Simulation summary

| Compound | Space group | Case | Theory | Mean atomic volume [Å³ per atom] |
|---|---|---|---|---|
| Sc5GaN6 | C2/m | +3% biaxial strain in the (001) plane | HSE06 | 12 |